Simulation summary

The band of the bend of CH bonded to three Si (4 modes per cell) at the reacting site before the step H* + H* → H2(g) (at two neighbouring atoms of a step's edge (C-H and C-H); with very narrow terraces) on H-covered (0001) surface of 4H-SiC with steps one bilayer high (cell area 2.6 nm²) was studied in r²SCAN+rVV10, where its harmonic wavenumber (intensity-weighted mean) equals 957 cm-1 and its harmonic wavenumber with D in place of H equals 812 cm-1.
Within DD-r²SCAN + one-dimensional multiphonon theory with HSE06 coupling, a Ru atom occupying a Ga lattice site (Ru_Ga) in GaP (spin magnetic moments of 0 and 1 μB in charge states +1 and 0, respectively) (remark: other routes probably dominate; such values missed their lab check badly, and real capture can be far faster) is found to have a direct multiphonon capture cross-section at 300 K (hole capture at charge 0) of 5e-22 cm².
amorphous gallium zinc oxide (5:1 Ga:Zn) with one O replaced by F (O site, d(Ga–O) = 1.81, 1.84 Å and d(Zn–O) = 2.08 Å in the defect-free cell) was studied in HISS (remark: a learned potential made the glass; not checked against measurements; one site in one model), where its transition level below conduction band (+1/-1) equals 0.24 eV.
Within r²SCAN+rVV10 + transition-state theory with a kT/h prefactor, silicon dangling bond with two Si neighbors and one O neighbor, near the interface between Si(001) and HfSiO4 (0.7 Å into the Si from interface 1, the upper (001) face of Si against HfSiO4, total charge 0, reaction: Si• + H2 → Si-H + H) (remark: one path at one site in one model; the released atom ends up bonded, not free; the products have a lower arrangement; the same calculation in HSE06 missed its lab check) is found to have a log10 of the zero-point-corrected reverse rate per second (at 125 °C) of 5.8 and a log10 of the zero-point-corrected reverse rate per second (at 400 °C) of 8.9.